First-principles data

According to r²SCAN, a Zn₃Te₂S(10-4) slab (P2₁, no. 4) has a surface energy of 0.30 J/m2.
At the r²SCAN+U level, the (31-1) surface of Pb2Ni3O8 (C2/m) (no spin) (remark: may be polar) shows a surface energy of 1.16 J/m2.
According to PBEsol, a BaAg₄Cd(041) slab (Cmmm, no. 65) has a surface energy of 0.76 J/m2.
At the r²SCAN+U level, an ErZrRu₂(111) slab (Fm-3m, no. 225) shows a surface energy of 2.27 J/m2.
According to r²SCAN, a PaAu₂Sn(102) slab (I4/mmm, no. 139) has a surface energy of 1.05 J/m2.
At the r²SCAN level, a ramsdellite-type TiO₂(101) slab shows a surface energy of 0.66 J/m2. Experimentally, TiO2 (rutile, P42/mnm) has a mean surface energy of 2.2 J/m² (calorimetry).
At the r²SCAN level, the (11-21) surface of CaB2 (P6/mmm) shows a surface energy of 1.08 J/m2.
At the r²SCAN level, a (010) slab of omeiite (OsAs₂) (Pnnm, no. 58) shows a surface energy of 1.64 J/m2.